{"formula": "the gas-phase ligand exchange Al(CH3)2Cl + SiH2Cl2 → AlH(CH3)Cl + SiHCl2CH3", "xc": "r2SCAN-D4//ωB97X-D3(BJ)", "remark": "not checked against measurements", "activation enthalpy at 298 K (from separated reactants, singlet path) [kJ/mol]": 64.6}
{"formula": "gas-phase reaction Rh(EtCp)(CO)2 + NH3 → Rh(NH2)(CO)2 + EtCpH", "xc": "ωB97M-V//PBE0-D3(BJ)", "remark": "not checked against measurements; the saddle lies below the separated products; the barrier from the reactants' complex may be much higher", "activation enthalpy at 298 K (one step, from separated reactants) [kJ/mol]": 129.1, "Gibbs energy of activation at 298 K and 1 bar (one step, from separated reactants) [kJ/mol]": 175, "Gibbs energy of activation at 500 K and 1 bar (one step, from separated reactants) [kJ/mol]": 207, "Gibbs energy of activation at 700 K and 1 bar (one step, from separated reactants) [kJ/mol]": 239}
{"formula": "gas-phase abstraction Ni(tmeda)Cl2 + H → Ni(CH3N(CH3)CH2CHN(CH3)CH3)Cl2 + H2", "case": "tmeda: tetramethylethylenediamine", "xc": "PBE0-D3(BJ)//ωB97X-D3(BJ)", "remark": "the same calculation in ωB97M-V missed its lab check on activation energies; spin-contaminated", "activation enthalpy at 298 K (from separated reactants, doublet path) [kJ/mol]": 43.6}
{"formula": "gas-phase reaction TiCl4 + N2H4 → Ti(NH2NH)Cl3 + HCl", "xc": "CCSD(T)//ωB97X-D3(BJ)", "remark": "the same calculation in ωB97M-V missed its lab check on activation energies; its basis overbinds saddles with such heavy atoms, so the barrier is probably too low", "activation enthalpy at 298 K (from separated reactants, singlet path) [kJ/mol]": 13.0}
{"formula": "gas-phase reaction Ca(dmap)2 + H2O → Ca(OH)(dmap) + Hdmap", "case": "dmap: 1-dimethylamino-2-propoxo", "xc": "ωB97M-V//PBE0-D3(BJ)", "remark": "not checked against measurements; the saddle lies below the separated products; the reactants first form a complex; the barrier from the reactants' complex may be much higher", "activation enthalpy at 298 K (one step, from separated reactants) [kJ/mol]": -95.1, "Gibbs energy of activation at 298 K and 1 bar (one step, from separated reactants) [kJ/mol]": -46, "Gibbs energy of activation at 500 K and 1 bar (one step, from separated reactants) [kJ/mol]": -12, "Gibbs energy of activation at 700 K and 1 bar (one step, from separated reactants) [kJ/mol]": 22}
{"formula": "the gas-phase ligand exchange ReCl5 + Si2H6 → ReHCl4 + SiH3SiH2Cl", "xc": "r2SCAN-D4//ωB97X-D3(BJ)", "remark": "not checked against measurements; strong spin-orbit coupling is left out", "activation enthalpy at 298 K (from separated reactants, triplet path) [kJ/mol]": 43.6}
{"formula": "gas-phase reaction BMe2(NHiPr) → BHMe2 + HN=CMe2", "xc": "ωB97M(2)//PBE0-D3(BJ)", "remark": "not checked against measurements", "activation enthalpy at 298 K (one step) [kJ/mol]": 219.8}
{"formula": "gas-phase reaction Se(NEt2)2 + H2O → Se(NEt2)(OH) + HNEt2", "xc": "PBE0-D3(BJ)", "remark": "not checked against measurements; the barrier from the reactants' complex may be much higher", "activation enthalpy at 298 K (one step, from separated reactants) [kJ/mol]": 110.4, "activation entropy at 298 K and 1 bar (one step, from separated reactants) [J/(mol K)]": -154}